Computed values

According to r²SCAN + spin-orbit coupling, trigonal K$_{2}$Fe(PO$_{4}$)$_{2}$ (P-3) has a m$_{orb}$(Fe) for M ∥ [0.27 1 −0.50] of 0.004 μB and a m$_{orb}$(Fe) for M ∥ [1 0.74 0.26] of 0.011 μB.

According to r²SCAN + spin-orbit coupling, monoclinic Hf$_{4}$Cr$_{2}$In$_{5}$ (P2/m) has a m$_{orb}$(Cr) for M ∥ [1 0 0.20] of -0.077 μB and a m$_{orb}$(Cr) for M ∥ [−0.21 0 1] of -0.066 μB.

At the r²SCAN + spin-orbit coupling level, BaLaMn2Se5 (P4/mmm) shows an orbital contribution to the Mn magnetic moment with spins oriented along the c axis of 0.016 μB and a Mn orbital moment for magnetization along the a axis of 0.022 μB.

At the r²SCAN + spin-orbit coupling level, hexagonal Co$_{6}$RhIr (P-6m2) shows an orbital contribution to the Rh magnetic moment with spins oriented along the c axis of 0.063 μB, an orbital contribution to the Ir magnetic moment with spins oriented along the c axis of 0.115 μB, a Rh orbital moment for magnetization along the a axis of 0.063 μB and an Ir orbital moment for magnetization along the a axis of 0.105 μB.

At the r²SCAN + spin-orbit coupling level, CoNiP (F-43m) shows an orbital contribution to the Co magnetic moment with spins oriented along the c axis of 0.024 μB and a Co orbital moment for magnetization along the a axis of 0.027 μB.

At the r²SCAN + spin-orbit coupling level, tetragonal FePd$_{4}$Au$_{3}$ (P4/mmm) shows an orbital contribution to the Fe magnetic moment with spins oriented along the c axis of 0.057 μB, an orbital contribution to the Pd magnetic moment with spins oriented along the c axis of 0.016 μB, a Fe orbital moment for magnetization along the a axis of 0.065 μB and a Pd orbital moment for magnetization along the a axis of 0.018 μB.

According to r²SCAN + spin-orbit coupling, tetragonal BaRh$_{2}$SnSb (P4/nmm) has an orbital contribution to the Sb magnetic moment with spins oriented along the c axis of 0.003 μB and a Sb orbital moment for magnetization along the a axis of 0.002 μB.

At the r²SCAN + spin-orbit coupling level, tetragonal Nb$_{6}$VFe (I4/mmm) shows a m$_{orb}$(Fe) for M ∥ [110] of 0.045 μB and an orbital contribution to the Fe magnetic moment with spins oriented along the c axis of 0.044 μB.

According to r²SCAN + spin-orbit coupling, K3FeF6 (Fm-3m) has a m$_{orb}$(Fe) for M ∥ [1 1 −1] of 0.011 μB and a m$_{orb}$(Fe) for M ∥ [1 −1 0] of 0.011 μB.

At the r²SCAN + spin-orbit coupling level, tetragonal SrWMnP$_{2}$ (I-4m2) shows an orbital contribution to the Sr magnetic moment with spins oriented along the c axis of -0.003 μB, an orbital contribution to the W magnetic moment with spins oriented along the c axis of -0.027 μB, a m$_{orb}$(Sr) for M ∥ [110] of -0.004 μB and a m$_{orb}$(W) for M ∥ [110] of 0.041 μB.

According to r²SCAN + spin-orbit coupling, CrFe (P4/nmm) has a m$_{orb}$(Cr) for M ∥ [−0.02 0 1] of -0.008 μB, a m$_{orb}$(Fe) for M ∥ [−0.02 0 1] of 0.057 μB, a m$_{orb}$(Cr) for M ∥ [1 0 0.01] of -0.012 μB and a m$_{orb}$(Fe) for M ∥ [1 0 0.01] of 0.054 μB.

At the r²SCAN + spin-orbit coupling level, tetragonal AgFeBr$_{4}$ (P-42c) shows an orbital contribution to the Fe magnetic moment with spins oriented along the c axis of 0.067 μB, an orbital contribution to the Br magnetic moment with spins oriented along the c axis of 0.013 μB, a Fe orbital moment for magnetization along the a axis of 0.065 μB and a Br orbital moment for magnetization along the a axis of 0.013 μB.

According to r²SCAN + spin-orbit coupling, FrMnAlF6 (Imma) has a Mn orbital moment for magnetization along the a axis of 0.002 μB and an orbital contribution to the Mn magnetic moment with spins oriented along the c axis of 0.002 μB.

At the r²SCAN + spin-orbit coupling level, Nb2VPt (P42/mmc) shows an orbital contribution to the V magnetic moment with spins oriented along the c axis of 0.009 μB.

According to r²SCAN + spin-orbit coupling, tetragonal Cu$_{2}$CrSiS$_{4}$ (I-42m) has a m$_{orb}$(Cr) for M ∥ [110] of -0.013 μB.

At the r²SCAN + spin-orbit coupling level, tetragonal Ra$_{3}$CoO$_{5}$ (I4/mcm) shows an orbital contribution to the Co magnetic moment with spins oriented along the c axis of 0.049 μB and a Co orbital moment for magnetization along the a axis of 0.038 μB.

At the r²SCAN + spin-orbit coupling level, triclinic OsHCl$_{6}$ (P-1) shows a m$_{orb}$(Os) for M ∥ [−0.15 0.70 1] of -0.008 μB and a m$_{orb}$(Os) for M ∥ [1 −0.41 −0.41] of -0.028 μB.

At the r²SCAN + spin-orbit coupling level, MnHfO4 (P2/c) shows an orbital magnetic moment of manganese with spins along the b axis of -0.019 μB and a m$_{orb}$(Mn) for M ∥ [0.09 0 1] of -0.018 μB.

According to r²SCAN + spin-orbit coupling, tetragonal rubidium tetrafluoroferrate(III) (P4/mmm) has an orbital contribution to the Fe magnetic moment with spins oriented along the c axis of 0.011 μB and a Fe orbital moment for magnetization along the a axis of 0.012 μB.

At the r²SCAN + spin-orbit coupling level, orthorhombic Ni$_{3}$CoSe$_{2}$S$_{2}$ (Cmm2) shows an orbital magnetic moment of cobalt with spins along the b axis of 0.056 μB, an orbital contribution to the Co magnetic moment with spins oriented along the c axis of 0.044 μB and an orbital contribution to the S magnetic moment with spins oriented along the c axis of 0.003 μB.

According to r²SCAN + spin-orbit coupling, cubic MgZrCoPt (F-43m) has an orbital contribution to the Co magnetic moment with spins oriented along the c axis of 0.045 μB, an orbital contribution to the Pt magnetic moment with spins oriented along the c axis of 0.031 μB, a Co orbital moment for magnetization along the a axis of 0.050 μB and a Pt orbital moment for magnetization along the a axis of 0.010 μB.

According to r²SCAN + spin-orbit coupling, MnAsO4 (Cmmm) has a m$_{orb}$(Mn) for M ∥ [1 −0.01 0] of -0.002 μB.

According to r²SCAN + spin-orbit coupling, monoclinic cesium chromium trichloride (C2/c) has a m$_{orb}$(Cr) for M ∥ [1 0 −0.79] of -0.023 μB and an orbital magnetic moment of chromium with spins along the b axis of -0.013 μB.

According to r²SCAN + spin-orbit coupling, Fe6CoSi (P4/mmm) has an orbital contribution to the Si magnetic moment with spins oriented along the c axis of -0.002 μB and a Si orbital moment for magnetization along the a axis of -0.002 μB.